First-principles data

compound & symmetry & theory & remark & formation enthalpy [eV atom⁻¹] \\
\hline
In3GaPSb3 & R3m & HSE06 & doubtful: it includes the strain energy of another functional's geometry & -0.21 \\
Ga$_2$Ge$_2$O$_7$ & C2/m, No. 12 & HSE06 & - & -1.75 \\
MgAg$_2$I$_4$ & I$\bar{4}$2m, No. 121 & HSE06 & - & -0.81 \\
Fe$_9$AlGa$_2$ & Immm, No. 71 & PBEsol & - & -0.14 \\
CaPtP & Pmc21 & r2SCAN+D3(BJ) & - & -1.30 \\
Cd4Hg6Se4TeS5 & Pm & PET-OMat-S (machine-learned potential) & - & -0.32 \\
BaIr4Si4 & I4/m & HSE06 & doubtful: it includes the strain energy of another functional's geometry & -0.88 \\
Ti$_2$NbIn & Cmcm, No. 63 & r²SCAN & - & -0.21 \\
CdHg4S5 & Cm & PBEsol & - & -0.29 \\
MgHf2Zr & P4mm & OFR2 & doubtful: it includes the strain energy of another functional's geometry & 0.02 \\
TlHgInBr6 & P312 & PBEsol & - & -0.83 \\
Nb$_2$Cr$_3$Si & P6$_3$/mmc, No. 194 & BEEF-vdW & - & -0.33 \\